Compound	Space group	Case	Method	Remark	Result
Ba3SrF4I4	I4mm	-	PBEsol	-	CBM effective mass 0.58 m₀
ordered Sn0.75Ge0.25O2	Cmmm	neutral Sn-site vacancy (site 1 of 2), 24-atom cell, μi = μi(pure element)	r2SCAN	doubtful: it includes the strain energy of another functional's geometry	formation energy 12.27 eV
ordered Si0.5Ge0.5	R3m	Ga substitutional on Si (site 1 of 5), Ga doping level: 20%	r2SCAN	-	theoretical HOMO-LUMO gap 0.000 eV
zinc-blende ZnS	-	neutral Zn antisite on the S site, 32-atom supercell	PBEsol	-	average nearest-neighbor outward relaxation at the defect site 0.121 angstrom; max. displacement of host atoms 0.121 angstrom
cubic K2CrF6	Fm-3m	-	LAK	-	E_form -3.03 eV per atom
In2Ga	I4/mmm	-	PBEsol	-	density of states within about 0.2 eV of the Fermi energy 0.395 states/eV per atom; average Fermi velocity 11.52 10⁵ m/s
Cs2SnI6	Fm-3m	neutral I vacancy, 36-atom cell	PBEsol	-	theoretical maximum bandgap in the neighbourhood of the Fermi energy 1.591 eV; theoretical HOMO-LUMO gap 0.000 eV
GaAlPSb	P3m1	-	HSE06+D3(BJ)	doubtful: the step to a band edge, which was taken from another method's bands, may not hold here	theoretical bandgap 0.00 eV